Simulation summary

r2SCAN on r2SCAN+rVV10 geometries predicts that one Kr atom in amorphous SiC:H dielectric whose H atomic fraction is 42% (represented by Si40C44H60) (at the minimum-energy site of one simulation cell, centre 2.23 Å from the closest atom of the guest-free glass, closest contact Kr···H = 2.48 Å) (remark: not checked against measurements; the glass is a bond-switching model) has an E_sol (vs. free gas, < 0 if bound) of 0.54 eV.

r2SCAN+rVV10 predicts that one NH3 molecule in glassy phosphosilicate network of composition Si32P4O74 with 0.125 P atoms per Si (at the minimum-energy site of one simulation cell, centre 2.22 Å from the closest atom of the guest-free glass, closest contact H···O = 1.91 Å) (remark: not checked against measurements; the glass is a bond-switching model) has an E_sol (vs. free gas, < 0 if bound) of -0.78 eV and a ZPE correction to the solution energy of 0.18 eV.

RPBE on r2SCAN geometries gives interstitial Li in TiTaN2 (I41/amd) (an ordered alloy) (remark: not checked against measurements) a solution energy of Li relative to bulk Li of 3.79 eV.

r2SCAN on r2SCAN+rVV10 geometries gives one triplet O2 molecule in hydrogenated amorphous SiCN with 39 atomic percent hydrogen (simulated as Si36N22C28H54) (at the minimum-energy site of one simulation cell, centre 2.19 Å from the closest atom of the guest-free glass, closest contact O···H = 2.48 Å) (remark: not checked against measurements; the glass is a bond-switching model; the search can miss sites where the gas takes an electron or reacts) an E_sol (vs. free gas, < 0 if bound) of -0.02 eV.

r2SCAN gives copper-site gallium in tetragonal copper dialuminide (CuAl2) (I4/mcm, No. 140) (remark: not checked against measurements) a Ga impurity formation energy, referenced to bulk Ga and bulk Cu of 0.81 eV.

r2SCAN+rVV10 predicts that one Ar atom in Ta2O5 (amorphous) (at the minimum-energy site of one simulation cell, centre 3.22 Å from the closest atom of the guest-free glass, closest contact Ar···O = 3.23 Å) (remark: not checked against measurements; a learned potential made the glass) has an E_sol (vs. free gas, < 0 if bound) of -0.35 eV and a ZPE correction to the solution energy of 0.01 eV.

optB86b-vdW on r2SCAN geometries gives an interstitial cobalt atom in cubic titanium mononitride (TiN) (Fm-3m, No. 225) (remark: not checked against measurements) a solution energy of Co relative to bulk Co of 5.87 eV.

r2SCAN predicts that interstitial Cl in ZrN (Fm-3m) (most stable site, Cl takes a site of N and pushes that atom out, Cl next to 4 N and 6 Zr, host N displaced off the lattice sites, Cl taken from HCl with release of H2) (remark: not checked against measurements; the small cell strains the interstitial, raising its energy) has an energy of solution ΔE_sol (ZPE not included) of 7.36 eV and a zero-point-corrected energy of solution ΔE_sol of 7.38 eV.